With GGA-PBEsol, we obtain for the band of the Si-O stretch of OH bonded to In and Si (mixed with the motion of the slab's own bonds; one mode per cell) at the reacting site before the step In-O-H* + HfCl4 → In-O-HfCl3* + HCl (earlier: InMe3 binds at O-H and loses Me as CH4, then H2O replaces the grafted group's Me with OH, releasing CH4 (twice)) on α-cristobalite SiO2(101) with 4.9 single silanols per nm² (1.6 nm² cell) (remark: not checked against measurements) an absolute IR intensity A per cell (E-field perpendicular to the surface) of 0.3 km/mol.
Calculations on the band of the Si-N stretch of NH2 bonded to Si (mixed with the motion of the slab's own bonds; rock of NH2 bonded to Si; 8 modes per cell) at the reacting site after the step N-H* + MoCl5 → N-MoCl4* + HCl on β-Si3N4(0001) with 6.0 NH2 and 6.0 NH per nm² (1.5 nm² cell) with r²SCAN+rVV10 (remark: not checked against measurements; other bonds also changed, which the equation doesn't show; the product may have lower forms) yield an absolute IR intensity A per cell (E-field perpendicular to the surface) of 77 km/mol.
Calculations on the band of the Si-Cl stretch of Cl bonded to Si (mixed with the motion of the slab's own bonds; 3 modes per cell) at the reacting site after the step SiH2Cl2(g) → SiH2Cl* + Cl* (at two bonded surface atoms (bare Si and bare Si)) on otherwise H-covered Si(110) (1.3 nm² cell) with r²SCAN+rVV10 (remark: not checked against measurements; the product may have lower forms) yield an absolute IR intensity A per cell (E-field perpendicular to the surface) of 39 km/mol.